Within r2SCAN meta-GGA, germanium(IV) nitride (space group P6_3/m, hexagonal) (structure type β-Si3N4, tensile axis ∥ [0001], other σij = 0) is found to have a distance between the Ge-N neighbours that the load stretches most (at 0% tensile strain) of 1.840 Å, a distance between the Ge-N neighbours that the load stretches most (at 1% tensile strain) of 1.848 Å, a distance between the Ge-N neighbours that the load stretches most (at 2.5% tensile strain) of 1.860 Å, a distance between the Ge-N neighbours that the load stretches most (at 5% tensile strain) of 1.881 Å, a distance between the Ge-N neighbours that the load stretches most (at 7.5% tensile strain) of 1.903 Å and a distance between the Ge-N neighbours that the load stretches most (at 10% tensile strain) of 1.925 Å.